DFT results

Compound, System, Theory, Shortest S-Rh distance [Å], Shortest S-S distance [Å], Bader charge of the S solute [e], "Expansion normal to the boundary, relative to the clean one [Å]"
S at the Σ = 9 (221)[1-10] symmetric tilt grain boundary in fcc Rh, "interstitial solute, 4.62×10¹⁴ atoms/cm²", r2SCAN meta-GGA, 2.26, 2.69, -0.29, 0.42